DFT results

formula  symmetry  functional  result
Ti3CNS  P-3m1  r2SCAN meta-GGA  DOS(EF) 0.42 per eV per atom
Ca3SrN2I2  P3m1  r2SCAN meta-GGA  me* (∥ ab) 0.64 m₀; effective mass of electrons along the crystallographic c axis 1.6 m₀
Ti6SiC4  Cmcm  r2SCAN meta-GGA  ε″ (interband, 0.5 eV) 38; ε″ (interband, 0.75 eV) 33; ε″ (interband, 1 eV) 25; ε″ (interband, 1.25 eV) 21; ε″ (interband, 1.5 eV) 18; ε″ (interband, 2 eV) 22
AlCsPH  P63mc  r2SCAN meta-GGA  E(VB) − E(VB−1) 0.01 eV